{"formula": "Ba2Rh3AgSn4", "sg": "P-4m2", "xc": "r²SCAN", "Re(ε) at 633 nm": -7.3, "imaginary permittivity ε″ at 633 nm": 11}
{"formula": "SrAgSn3", "sg": "Cmcm, no. 63", "xc": "r²SCAN", "Re(ε) at 633 nm": 2.9, "imaginary permittivity ε″ at 633 nm": 19}
{"formula": "NbNiAl", "sg": "I4mm, no. 107", "xc": "r²SCAN", "Re(ε) at 633 nm": 5.2, "imaginary permittivity ε″ at 633 nm": 20}
{"formula": "MoPt2-type WPt2", "xc": "r²SCAN", "Re(ε) at 633 nm": 8.0, "imaginary permittivity ε″ at 633 nm": 26}
{"formula": "VFeCoNi", "sg": "Pmmm, no. 47", "xc": "r²SCAN", "Re(ε) at 633 nm": 3.1, "imaginary permittivity ε″ at 633 nm": 49}
{"formula": "V2CrSi", "sg": "Ama2, no. 40", "xc": "r²SCAN", "Re(ε) at 633 nm": 2.6, "imaginary permittivity ε″ at 633 nm": 37}
{"formula": "LaY2In9", "sg": "P4/mmm, no. 123", "xc": "r²SCAN", "Re(ε) at 633 nm": -18, "imaginary permittivity ε″ at 633 nm": 28}
{"formula": "Mn2Cm2O7", "sg": "Fd-3m, no. 227", "xc": "r²SCAN+U", "Re(ε) at 633 nm": 6.2, "imaginary permittivity ε″ at 633 nm": 4.4}